Simulation summary

alpha-quartz SiO2 (P3221), As on Si's site next to N on O's site, charge +1, spin 1/2, about C1 symmetry by DD-PBE0 on HSE06 geometries → N↑ − N↓ summed over all As atoms 0.00 electrons, N↑ − N↓ summed over all N atoms 0.91 electrons, N↑ − N↓ summed over all O atoms 0.08 electrons, N↑ − N↓ summed over all Si atoms 0.00 electrons
zinc-blende GaAs (F-43m), V(As) defect, Q = 0, S = 1/2, point group ~Cs by DD-PBE0 on HSE06 geometries (remark: this charge is never the stable one) → N↑ − N↓ summed over all As atoms 0.35 electrons, N↑ − N↓ summed over all Ga atoms 0.65 electrons